Compound & Space group & Case & Functional & Remark & Surface energy [J/m²] \\
\hline
Au8Al & C2/m & (100) surface, 13.2 Å film & r2SCAN meta-GGA & - & 1.06 \\
Li$_{2}$UN$_{2}$(11$\bar{2}$0) & P$\bar{3}$m1, trigonal & 3.4 Å thick & HSE06 hybrid DFT & doubtful: it includes the strain energy of another functional's geometry & 0.96 \\
V$_{2}$Ni$_{13}$(100) & P$\bar{1}$, triclinic & 8.5 Å thick & optPBE-vdW & doubtful: it includes the strain energy of another functional's geometry & 2.49 \\
Pd$_{13}$Si$_{2}$(010) & P$\bar{1}$, triclinic & 12.0 Å thick & DFT (PBEsol) & - & 1.80 \\